First-principles data

## AuCdGaTe3 (Cm)
DFT-r2SCAN results
remark: without LO-TO splitting
ω_max(Γ): 211 cm^-1

## Al₂InZn₂ (I4/mmm)
PET-MAD-S 1.6 (machine-learned potential) results
frequency of the lowest Γ-point optical mode (negative values denote imaginary frequencies): 49.95 cm^-1